Calculated properties

Q: What does LDA give for Al3NiPt (space group P3m1) (remark: doubtful: it includes the strain energy of another functional's geometry)?
A: The energy of mixing from Al3Ni2 and Al3Pt2 in the P-3m1 structure is 15.92 meV/atom.